With r2SCAN meta-GGA, we obtain for Cd6PdO8 (No. 225) a mean Bader charge (Cd) of 1.27 e, a mean Bader charge (Pd) of 1.44 e and a mean Bader charge (O) of -1.14 e. Calculations on La12Mn5C15 (No. 189) with r2SCAN meta-GGA yield a mean Bader charge (La) of 1.55 e, a mean Bader charge (Mn) of 0.52 e and a mean Bader charge (C) of -1.42 e. With r2SCAN meta-GGA, we obtain for YAgOS (No. 54) a mean Bader charge (Ag) of 0.29 e, a mean Bader charge (Y) of 2.18 e, a mean Bader charge (O) of -1.41 e and a mean Bader charge (S) of -1.07 e. Calculations on Sr2IrIn2 (C2/m) with r2SCAN meta-GGA yield a mean Bader charge (Sr) of 1.32 e, a mean Bader charge (Ir) of -1.67 e and a mean Bader charge (In) of -0.49 e. Calculations on InOF (Fddd) with r2SCAN meta-GGA yield a mean Bader charge (In) of 2.06 e, a mean Bader charge (O) of -1.27 e and a mean Bader charge (F) of -0.79 e. Calculations on Cs2BaIn2I6 (C2/m) with r2SCAN+rVV10 yield a mean Bader charge (Cs) of 0.83 e, a mean Bader charge (Ba) of 1.49 e, a mean Bader charge (In) of 0.56 e and a mean Bader charge (I) of -0.71 e. Calculations on PuBr3 (C2/m) with r2SCAN+rVV10 yield a mean Bader charge (Pu) of 1.92 e and a mean Bader charge (Br) of -0.64 e. With r2SCAN+rVV10, we obtain for C18H14BrN3O2 (No. 2) a mean Bader charge (C) of 0.23 e, a mean Bader charge (H) of 0.08 e, a mean Bader charge (O) of -1.22 e, a mean Bader charge (N) of -0.91 e and a mean Bader charge (Br) of -0.05 e. With r2SCAN meta-GGA, we obtain for ordered Pd3In0.75Al0.25 (No. 123) a mean Bader charge (Pd) of -0.36 e, a mean Bader charge (In) of 0.85 e and a mean Bader charge (Al) of 1.77 e. Calculations on HfPdZn2 (F-43m) with r2SCAN meta-GGA yield a mean Bader charge (Hf) of 1.57 e, a mean Bader charge (Pd) of -1.25 e and a mean Bader charge (Zn) of -0.16 e. Calculations on Ca3SbBO3 (No. 194) with r2SCAN meta-GGA yield a mean Bader charge (Ca) of 1.52 e, a mean Bader charge (Sb) of -2.09 e, a mean Bader charge (B) of 2.41 e and a mean Bader charge (O) of -1.63 e. With r2SCAN meta-GGA, we obtain for Y2Au2Sn3 (No. 63) a mean Bader charge (Y) of 1.61 e, a mean Bader charge (Au) of -0.90 e and a mean Bader charge (Sn) of -0.48 e.